Simulation summary

H-terminated Si(111) (one H per surface Si atom), reaction Si-H* + Si2Cl6 → Si-Si(SiCl3)Cl2* + HCl (ligand exchange on a hydrogen-ended surface; SiCl3 = trichlorosilyl), 1.15 nm² cell
functional: r²SCAN+rVV10
remark: its k-points omit Γ, so the gap may be too wide
highest occupied level of the slab (before the step, relative to vacuum): -5.05 eV
lowest unoccupied level of the slab (before the step, relative to vacuum): -3.62 eV
highest occupied level of the slab (after the step, with any gaseous product gone, relative to vacuum): -5.47 eV